Al$_{2}$CaGe$_{2}$Zn$_{2}$ (P$\bar{3}$m1) / PBEsol / magnetic moment per atom: 0.00 μB per atom
zircon-type LuO$_{4}$V / r2SCAN / magnetic moment per atom: 0.00 μB per atom
Ta2O3F3 (R-3m) / r2SCAN / magnetic moment per atom: 0.00 μB per atom
AuInNb$_{6}$ (P4/mmm) / r2SCAN / magnetic moment per atom: 0.00 μB per atom
BiCa$_{6}$ClF$_{10}$S$_{2}$ (I4mm) / r2SCAN+rVV10 / magnetic moment per atom: 0.00 μB per atom
Mg2Ni (Cmcm) / r2SCAN (remark: the magnetic order is undecided) / magnetic moment per atom: 0.08 μB per atom
Pt$_{3}$S$_{4}$Tl$_{2}$ (Fddd) / r2SCAN / magnetic moment per atom: 0.00 μB per atom
O$_{3}$ThV (Pnma) / r2SCAN+U / magnetic moment per atom: 0.00 μB per atom
In$_{3}$Ni$_{2}$O$_{8}$Sn (C2/m) / r2SCAN / magnetic moment per atom: 0.26 μB per atom
K3V5O14 (P-1) / r2SCAN / magnetic moment per atom: 0.00 μB per atom
BaS$_{9}$ (C2) / r2SCAN / magnetic moment per atom: 0.00 μB per atom
Ba$_{8}$Be$_{24}$O$_{31}$ (C2) / r2SCAN / magnetic moment per atom: 0.00 μB per atom
FH$_{2}$NZn (Pna2$_{1}$) / r2SCAN / magnetic moment per atom: 0.00 μB per atom
In4AsSe (P-3m1) / r2SCAN+rVV10 / magnetic moment per atom: 0.00 μB per atom
F$_{6}$GeO$_{18}$S$_{8}$Se$_{2}$ (P$\bar{1}$) / r2SCAN+D4 / magnetic moment per atom: 0.00 μB per atom
BaCrO$_{7}$P$_{2}$ (P$\bar{1}$) / r2SCAN+U / magnetic moment per atom: 0.00 μB per atom
Be$_{2}$Rh (I4/mmm) / r2SCAN / magnetic moment per atom: 0.00 μB per atom
Nb4C3O2 (P-3m1) / r2SCAN / magnetic moment per atom: 0.00 μB per atom
Pr3Tm (Pm-3m) / r2SCAN (remark: 4f moments left out) / magnetic moment per atom: 0.00 μB per atom
Ba$_{2}$GaO$_{6}$Ta (Fm$\bar{3}$m) / HSE06 / magnetic moment per atom: 0.00 μB per atom
CaMnS$_{4}$Si (I222) / r2SCAN / magnetic moment per atom: 0.00 μB per atom
AgBa (P6$_{3}$/mmc) / r2SCAN+rVV10 / magnetic moment per atom: 0.00 μB per atom
K2Ti4O9 (C2/m) / r2SCAN+U / magnetic moment per atom: 0.00 μB per atom
Mg$_{30}$NiO$_{32}$Sr (P4/mmm) / r2SCAN+U (remark: the magnetic order is undecided) / magnetic moment per atom: 0.03 μB per atom
KMgO$_{12}$Pb$_{2}$V$_{3}$Zn (Cc) / r2SCAN+U / magnetic moment per atom: 0.00 μB per atom
CTa$_{3}$V$_{3}$ (Fd$\bar{3}$m) / r2SCAN / magnetic moment per atom: 0.00 μB per atom
Cs4Mg3Br2Cl8 (Cmce) / r2SCAN / magnetic moment per atom: 0.00 μB per atom
LaNi$_{2}$P$_{2}$ (I4/mmm) / r2SCAN / magnetic moment per atom: 0.00 μB per atom
ordered Cd$_{0.5}$Zn$_{0.5}$Sb (P2$_{1}$2$_{1}$2$_{1}$) / r2SCAN+rVV10 / magnetic moment per atom: 0.00 μB per atom
ordered KIn$_{0.5}$Al$_{0.5}$Sn$_{2}$ (Cc) / r2SCAN+rVV10 / magnetic moment per atom: 0.00 μB per atom
MgP$_{2}$ (I4$_{1}$22) / r2SCAN / magnetic moment per atom: 0.00 μB per atom
LaNaP$_{4}$S$_{12}$Sn$_{2}$ (P1) / r2SCAN / magnetic moment per atom: 0.00 μB per atom